Formula & Space group & Case & Functional & Em (H_i, lowest-barrier path, MLIP) [eV] \\
\hline
BaLaAlTiO6 & P4bm & ion: H, by: interstitial, directions: 1 & a learned potential (on structures that it relaxed and DFT didn't) & 0.32 \\
xenotime-type LuAsO4 & - & ion: H, by: interstitial, directions: 1 & a learned potential (on structures that it relaxed and DFT didn't) & 0.36 \\
La2Ti2O7 pyrochlore & - & ion: H, by: interstitial, directions: 1 & a learned potential (on structures that it relaxed and DFT didn't) & 0.74 \\